Task: estimate the DFT-HSE06 result for Sn$_{3}$Pb$_{3}$Si$_{2}$ (No. 156) (-0.5% equibiaxial strain in (0001)).
Answer: theoretical bandgap energy 0.00 eV

Task: estimate the mBEEF result for CoNiMn2 (P4/mmm).
Answer: DOS within ~0.4 eV of E$_{F}$ 0.483 states/eV per atom, degree of spin polarisation around E$_{F}$ 41.76 % and largest single-site spin moment (m$_{max}$) 3.524 Bohr magnetons

Q: What does DFT (LDA) give for Ge$_{2}$P$_{3}$N (No. 4)?
A: The heat of formation is 0.07 eV atom⁻¹.

Task: estimate the DFT-HSE06 result for TiCu$_{4}$Al (No. 216).
Answer: theoretical bandgap energy 0.00 eV

Task: estimate the TASK result for LuTaO$_{4}$ (No. 13) (+1.6% [010] uniaxial strain).
Answer: theoretical bandgap energy 5.56 eV

Task: estimate the rVV10 result for ZnGa$_{2}$SnO$_{6}$ (No. 164).
Answer: bulk modulus 88 GPa

Task: estimate the DFT-PBEsol result for Na$_{2}$GeN$_{2}$ (No. 139) (-0.75% equibiaxial strain in (100)).
Answer: lowest ω$_{opt}$(Γ) (< 0 if imaginary) 90.16 cm-1

Task: estimate the DFT-HSE06 result for SrTiF$_{6}$ (No. 225).
Answer: heat of formation -3.84 eV atom⁻¹

Task: estimate the DFT-PBEsol result for ZnAlAsSe (No. 160) (-1.5% (0001) biaxial strain, out-of-plane dimension fixed).
Answer: strain energy per atom 6.093 meV per atom and average in-plane normal stress (+ tensile, − compressive) -2.672 GPa

Q: What does DFT-PBEsol give for CrB-type NbB (remark: without LO-TO splitting)?
A: The highest-frequency Γ mode without LO–TO splitting is 618 cm-1.

Q: What does optB88-vdW give for YLu$_{2}$F$_{3}$Br$_{6}$ (No. 12) (-0.5% [001] uniaxial strain)?
A: The V/N is 27.5 Å^3/atom.

Task: estimate the DFT-r2SCAN result for Al$_{3}$P$_{2}$As (No. 31).
Answer: heat of formation -0.71 eV atom⁻¹

Task: estimate the DFT-PBEsol result for AgRhSe2 (R3m).
Answer: bulk modulus 93 GPa

Task: estimate the DFT-r2SCAN result for PtSi$_{4}$C$_{4}$Sn (No. 156) (+1.5% (11$\bar{2}$0) biaxial strain, out-of-plane dimension fixed).
Answer: mean nearest-neighbour (NN) spacing 1.952 angstrom, smallest first-neighbour distance of carbon 1.855 angstrom and largest C–ligand distance in the first coordination shell 1.975 angstrom

Task: estimate the DFT-r2SCAN result for ordered CsO$_{4}$I$_{0.5}$Br$_{0.5}$ (No. 119) (+1.5% equibiaxial strain in (001)).
Answer: lowest ω$_{opt}$(Γ) (< 0 if imaginary) -40.40 cm-1, ⟨ε$_{∞}$⟩ 2.424, long-wavelength refractive index n$_{∞}$ averaged over polarisation directions 1.557 and linear birefringence (e-ray index minus o-ray index) -0.003

Q: What does PET-OMAD-S (machine-learned potential) give for Ge$_{6}$SiC (No. 156) (remark: without LO-TO splitting)?
A: The highest-frequency Γ mode without LO–TO splitting is 615 cm-1.

Q: What does optPBE-vdW give for ordered In$_{0.6}$Al$_{0.4}$As$_{0.2}$Sb$_{0.8}$ (No. 160)?
A: The lowest ω$_{opt}$(Γ) (< 0 if imaginary) is 25.32 cm-1.

Q: What does DFT-HSE06 give for Sc$_{2}$AlN$_{3}$ (No. 71) (pressurized to 2.5 GPa)?
A: The V/N is 10.3 Å^3/atom.

Task: estimate the DFT-r2SCAN result for V$_{2}$In$_{2}$N (No. 166).
Answer: heat of formation -0.53 eV atom⁻¹

Task: estimate the DFT-PBEsol result for Pb$_{3}$Si$_{5}$ (No. 25).
Answer: heat of formation 0.33 eV atom⁻¹

Q: What does PBEsol+SOC give for gamma-CuBr (F-43m)?
A: The heat of formation is -0.32 eV atom⁻¹.
In the lab, it shows a formation enthalpy of -104.6 kJ/mol (298 K).

Task: estimate the MS-PBEl result for B31 NiSi (+2% equibiaxial strain in (100)) (remark: doubtful).
Answer: strain energy per atom 7.506 meV per atom

Q: What does DFT-HSE06 give for NiPdIn$_{4}$ (No. 123)?
A: The heat of formation is -0.37 eV atom⁻¹.

Q: What does DFT-PBEsol give for BaSbSi (No. 187)?
A: The heat of formation is -0.45 eV atom⁻¹.